Calculated properties

When CuNiAl₁₂ [R3̄] is calculated with PBEsol, the density of states N(E) averaged over approximately EF ± 0.4 eV is 0.398 states/eV per atom.

When AgAuIn₄ [Amm2] is calculated with HSE06, the density of states N(E) averaged over approximately EF ± 0.4 eV is 0.298 states/eV per atom.